- Mo/Mo(110), single adatom at a close-packed step with alternating Mo and Zn edge atoms: transition-state theory on RPBE with r2SCAN+rVV10's prefactor (remark: the same calculation in r2SCAN+rVV10 missed its lab check on barriers; the adatom is metastable, as it's lower once it enters or rearranges the surface; the added element's arrangement is assumed) hopping rate per path along the step edge, at its foot, at 25 °C 2.6 s⁻¹, hopping rate per path along the step edge, at its foot, at 100 °C 630 s⁻¹, hopping rate per path along the step edge, at its foot, at 250 °C 320000 s⁻¹, hopping rate per path along the step edge, at its foot, at 400 °C 1e+07 s⁻¹
- gas-phase dissociative ionization e⁻ + AsHMe2 → AsHMe⁺ + CH3 + 2 e⁻: B2GP-PLYP-D3(BJ)//ωB97X-D3(BJ) (remark: not checked against measurements) thermodynamic threshold energy at 0 K 11.12 eV
- TiSi₂ (Fddd), C54 structure, axes b < a < c, in compression along [001], other stresses relaxed: r²SCAN (remark: past the first instability in r2SCAN) minimum Christoffel stiffness over all directions and polarizations (16% strain in compression) -30.6 GPa
- Co grown pseudomorphically on clean WC(0001) with W termination: r2SCAN+rVV10 (remark: this method missed its lab check on wetting; the reference is hcp Co, though this method puts fcc lower) layer 1 addition energy per atom, relative to the equilibrium bulk metal (negative: wets) 0.03 eV, energy change per atom on transferring metal from its unstrained bulk to monolayer 2 0.23 eV, energy change per atom on transferring metal from its unstrained bulk to monolayer 3 0.47 eV, Δγ for the first monolayer, bulk-metal reference 0.08 J/m²